Simulation summary

ordered Hf0.5Ti0.5Si (0 1 0) surface (Pmc21), 15.4 Å thick layer by PBE -> vacuum work function 3.93 eV
Heusler TiFe2Sn (1 1 0) surface (Fm-3m), 4.2 Å thick layer by PBEsol (remark: doubtful) -> vacuum work function 4.12 eV
beta-MoSi2 (0001) surface (P6222), 6.6 Å thick layer by revPBE -> vacuum work function 4.05 eV; vs measured: MoSi2 (I4/mmm): work function = 4.73 eV
RuO2 (1 1 0) surface (I41/amd), 6.7 Å thick layer by PBEsol -> vacuum work function 4.74 eV; vs measured: RuO2 (tetragonal, P42/mnm): work function = 5.2 eV
RuPdSi4 (11-20) surface (R-3m), 4.0 Å thick layer by PBEsol -> vacuum work function 4.77 eV
Li5Mg (10-10) surface (P-62m), 4.6 Å thick layer by PBEsol -> vacuum work function 2.96 eV
BaMgGe, slab model of the (100) surface, approximately 12 Å thick, with In on the outermost Mg sites by r²SCAN -> vacuum work function 3.23 eV
Co2ZrSi2 (I4/mmm), (100) surface, 3.7 Å film by r²SCAN -> vacuum work function 4.62 eV
Nb3Sn (1 1 1) surface (Pm-3m), 4.8 Å thick layer by PBEsol -> vacuum work function 4.63 eV
TiAsI (P3m1), sheet, 2 layers by LDA+SOC (remark: doubtful) -> vacuum work function 5.55 eV
Co (0 0 1) surface (Fd-3m), 5.9 Å thick layer by PBEsol -> vacuum work function 4.44 eV; vs measured: Co (phase not stated): work function = 5 eV (typical literature value)
TaWMo2 (1 1 0) surface (Fm-3m), 9.0 Å thick layer by PBEsol -> vacuum work function 4.68 eV
TiPdSi2 (0 1 0) surface (Pmn21), 5.7 Å thick layer by r²SCAN -> vacuum work function 4.57 eV
ordered Hf0.5Ti0.5N (1 1 0) surface (P4/mmm), 6.5 Å thick layer by PBE -> vacuum work function 2.39 eV
MgIn2Sb (0 1 0) surface (Cm), 6.2 Å thick layer by PBE+D3(BJ) -> vacuum work function 4.02 eV
Au2In3Sn (R-3m), (10-11) surface, 12.0 Å film by PBEsol -> vacuum work function 4.17 eV
rock-salt TiN (Fm-3m), (001) surface, 14.7 Å film by r²SCAN -> vacuum work function 2.72 eV; vs measured: TiN (Fm-3m): work function = 4.7 eV
MoSe2, niobium dopant on a molybdenum site in a sheet, 25% Nb doping by PBE -> vacuum work function 5.48 eV
CuZnAsBr (R3m), two-dimensional structure, 2-layer by PBE+D3(BJ) (remark: doubtful) -> vacuum work function 4.98 eV
Si9C (1 0 0) surface (Imm2), 5.5 Å thick layer by LDA -> vacuum work function 4.48 eV
YBr (P-3m1), two-dimensional structure, 3-layer by r2SCAN+SOC -> vacuum work function 4.51 eV
Li4BaN2 (1 1 0) surface (I41/amd), 6.8 Å thick layer by PBE+D4 -> vacuum work function 2.73 eV
ScTiN2 (0 1 0) surface (Pmmn), 8.8 Å thick layer by LDA -> vacuum work function 2.99 eV
TiVCo2Si2 (0 1 0) surface (P21/m), 7.3 Å thick layer by PBEsol -> vacuum work function 4.62 eV
MoRu (P-6m2), (11-20) surface, 5.5 Å film by optB88-vdW -> vacuum work function 4.43 eV
Si3CGe2 (P3m1), (11-20) surface, 7.3 Å film by PBE -> vacuum work function 4.54 eV
NaTl, slab model of the (001) surface, approximately 8 Å thick, with Mg on the outermost Na sites by PBEsol -> vacuum work function 3.68 eV
ordered W0.5Mo0.5N (11-20) surface (P63/mmc), 4.2 Å thick layer by PBE -> vacuum work function 3.76 eV
CoSb2Te4 (R-3m), two-dimensional structure, 2-layer by optB88-vdW -> vacuum work function 4.07 eV
B2NP (11-20) surface (R3m), 4.3 Å thick layer by PBEsol -> vacuum work function 5.53 eV
4H hexagonal Ag (0001) surface, 11.7 Å thick layer by PBEsol -> vacuum work function 4.60 eV; vs measured: Ag (Fm-3m): work function = 4.7 eV (mean of literature values)
hcp Li (P63/mmc), (0001) surface, 10.0 Å film by PBEsol -> vacuum work function 3.39 eV; vs measured: Li (phase not stated): work function = 2.9 eV (polycrystal, not well substantiated, field emission)